crystal & system & method & remark & E(TS) − E(adsorbed reactants) [eV] & energy of the transition state with respect to the infinitely separated reactants [eV] \\
\hline
α-cristobalite SiO2(101) surface with 4.9 single silanol groups/nm² & reaction O-SiH(NMe2)(OH)* + H2O → O-SiH(OH)2* + HNMe2 (co-reactant's ligand exchange; following O-H* + SiH(NMe2)3 → O-SiH(NMe2)2* + HNMe2 and then O-SiH(NMe2)2* + H2O → O-SiH(NMe2)(OH)* + HNMe2; the grafted Si is bonded to one O of the surface), 1.63 nm² cell & HSE06-D3(BJ)//r²SCAN+rVV10 with a ωB97M-V cluster correction & r2SCAN+rVV10 missed its lab check on barriers; a higher saddle may lie on the way & 0.85 & 0.00 \\